* Ba3Y2Zr2Si16N28 (Cmm2): DFT-r2SCAN bulk modulus B0 195 GPa
* monoclinic Rh₅Bi₈ (C2/m): r²SCAN+rVV10 bulk modulus B0 72 GPa
* orthorhombic Ca₂LaYGa₂O₈ (Pmc2₁): DFT-r2SCAN bulk modulus B0 121 GPa
* monoclinic Bi₂Mg₁₄Th₂O₂₁ (C2/m): r²SCAN+U bulk modulus B0 122 GPa